Calculations on a neutral Mg vacancy in NiAs-type MgTe (P63/mmc) (Mg-rich) with r2SCAN+rVV10 yield a defect formation energy of 3.3 eV. With DFT (r2SCAN), we obtain for a neutral Al-site vacancy in AlSiTe (#166) (Al-rich) a defect formation energy of 2.2 eV.